Simulation summary

We ran ωB97M-V//ωB97X-D3(BJ) on the vapor-phase ligand metathesis of InCl3 with Al(C2H5)3 giving In(C2H5)Cl2 and Al(C2H5)2Cl and found that its transmission coefficient κ (Eckart tunneling, highest TS, 100 °C) is 1, its transmission coefficient κ (Eckart tunneling, highest TS, 200 °C) is 1, its transmission coefficient κ (Eckart tunneling, highest TS, 300 °C) is 1 and its transmission coefficient κ (Eckart tunneling, highest TS, 400 °C) is 1.